{"compound": "orthorhombic GaCrMn", "space_group": "Fmm2", "method": "vdW-DF-cx", "remark": "doubtful: it includes the strain energy of another functional's geometry", "enthalpy of mixing ΔH_mix from the I4/mmm end members Mn2Ga and Cr2Ga [meV per atom]": -27.33}